Calculated properties

Task: estimate the r²SCAN ΔSCF on r²SCAN+rVV10 geometries result for a surface Ru atom (bonded to 6 Al and 4 Ru, and to O of the adsorbate; level with the adsorbate-free surface's top heavy atom; one of 4 alike) beside reacted O3 (split into 3 × O (on Al and Ru)) on bare RuAl(110) (coverage 1.00 per nm²) (remark: its lab check passed, but had no case like this; other products may be lower).
Answer: Ru 3d5/2 chemical shift referenced to the substrate's own Ru 3d5/2 line 0.35 eV, initial-state contribution to the Ru 3d5/2 core-level shift relative to the substrate peak 0.45 eV and final-state contribution to the Ru 3d5/2 core-level shift relative to the substrate peak -0.10 eV

Q: What does scalar-relativistic PBE0 give for the Mn–Mo pair (neutral atoms, isolated) (lowest electronic state found, relative to the separate atoms) (remark: not checked against measurements)?
A: The interaction energy at a separation of 2 Å is 0.319 eV and the interaction energy at a separation of 2.2 Å is -0.247 eV.

Q: What does HSE06 on r²SCAN geometries give for an O atom (bonded to 2 Ga and 1 Zn; 3.22 Å from the defect) at interstitial H (charge -1; as H on metal; nearest metals In at 1.8 Å, In at 2.3 Å, Ga at 3.2 Å, Zn at 3.5 Å and Ga at 3.5 Å) in low-density amorphous InGaZnO$_{4}$ (5.53 g/cm³) (remark: such values missed their lab check; a learned potential made the glass; usually not the lowest form at this charge)?
A: The electric quadrupole coupling constant C_Q of the O-17 nucleus is 5.33 MHz.

Q: What does harmonic transition-state theory on RPBE//rev-vdW-DF2 give for the reaction Ru(C6H6)* → Ru* + C6H6* on Ru(10-11) (remark: an earlier saddle may be higher)?
A: The decadic logarithm of the forward rate coefficient in s⁻¹ at 200 °C is 11.1, the decadic logarithm of the forward rate coefficient in s⁻¹ at 300 °C is 11.4, the decadic logarithm of the forward rate coefficient in s⁻¹ at 400 °C is 11.7 and the common logarithm of the rate constant of the back reaction in s⁻¹ per site, at 300 °C and unit coverages is 7.8.

Q: What does ωB97M(2)//PBE0-D3(BJ) give for the gas-phase reaction TiCp(NMe2)3 + SiH4 → TiCpH(NMe2)2 + SiH3(NMe2) (remark: not checked against measurements)?
A: The reaction enthalpy ΔH$_{r}$ at T = 298 K is 37.9 kJ mol⁻¹.

Task: estimate the transition-state theory on RPBE//r²SCAN+rVV10 result for the reaction O-H* + HfCl4 → O-HfCl3* + HCl (first ligand exchange) on a-HfO$_{2}$ with 6.7 OH/nm² (1.19 nm² cell) (remark: r2SCAN+rVV10 missed its lab check on barriers; one patch of a glass that a learned potential made; the products lie above the transition state).
Answer: log10 k$_{ads}$→TS (k in s⁻¹) at 100 °C 0.5, log10 k$_{ads}$→TS (k in s⁻¹) at 200 °C 3.0, log10 k$_{ads}$→TS (k in s⁻¹) at 300 °C 4.5 and log10 k$_{ads}$→TS (k in s⁻¹) at 400 °C 5.7

Task: estimate the r²SCAN+rVV10 result for the reaction Fe(acac)2* → Fe vacancy + Fe(acac)2(g) at a top Fe atom (originally bonded to 5 Cl) on FeCl2(10-14) (1.50 nm² cell) (remark: not checked against measurements; includes a rearrangement of the surface; the vacancy's form may be peculiar to r2SCAN+rVV10).
Answer: energy cost of releasing the etch product from the surface into the gas phase 1.71 eV

Q: What does RPBE//rev-vdW-DF2 give for the reaction Mo((CH3)3CNH)((CH3)3CN)(NH)* → Mo((CH3)3CN)(NH)* + (CH3)3CNH* on Mo/N-terminated β-Mo2N(001) (remark: the program warned about an electronic state)?
A: The forward barrier E$_{a}$,fwd, referenced to the adsorbed reactant is 0.75 eV.

Task: estimate the HSE06 + transition-state theory with a kT/h prefactor result for regular O atom near the a-SiO$_{2}$/a-InGaZnO$_{4}$ interface (1.5 Å into the amorphous SiO2 from interface 2, total charge +1, reaction: among the atoms of O-H, a step that breaks Ga-O, Zn-O, Zn-O and O-H and forms Ga-O and O-H) (remark: one path at one site in one model; a more direct path may be much lower; an end point may not be fully relaxed; more than one step, with one saddle converged; not checked against measurements).
Answer: log10 k$_{r}$ (s⁻¹, ZPE-corrected, T = 125 °C) -0.1 and log10 k$_{r}$ (s⁻¹, ZPE-corrected, T = 400 °C) 5.4

Task: estimate the rev-vdW-DF2 result for SiCl$_{2}$F* → SiClF* + Cl* on the Ni/Si-terminated NiSi(010) surface (lattice parameters b < a < c) (remark: this method missed its lab check).
Answer: forward barrier E$_{a}$,fwd, referenced to the adsorbed reactant 0.06 eV

Q: What does r²SCAN ΔSCF on r²SCAN+rVV10 geometries give for an O atom (bonded to C and Si of the surface) of reacted atomic O (turned into CH3O (with CH3 from the slab, on Si)) on α-cristobalite SiO$_{2}$(101) surface with 4.9 Si-CH$_{3}$ groups per nm² (coverage 0.61 per nm²) (remark: not checked against measurements; other products may be lower)?
A: The XPS chemical shift of O 1s vs. O bonded to 2 H in H$_{2}$O(g) is -2.60 eV, the initial-state contribution to the O 1s core-level shift relative to O bonded to 2 H in gas-phase H$_{2}$O is -0.18 eV and the final-state relaxation contribution to the O 1s chemical shift from oxygen bonded to 2 hydrogen atoms in the free H$_{2}$O molecule is -2.42 eV.

Task: estimate the LDA result for a 5-layer stack of WS2 in AbA CaC AbA BcB CbC stacking (sites lettered from the bottom, anions in capitals) (remark: not checked against measurements).
Answer: vertical distance between the adjacent surface atomic planes of layers 1 and 2, counted from the bottom 2.939 Å, vertical distance between the adjacent surface atomic planes of layers 2 and 3, counted from the bottom 2.942 Å, vertical distance between the adjacent surface atomic planes of layers 3 and 4, counted from the bottom 2.940 Å and vertical distance between the adjacent surface atomic planes of layers 4 and 5, counted from the bottom 2.948 Å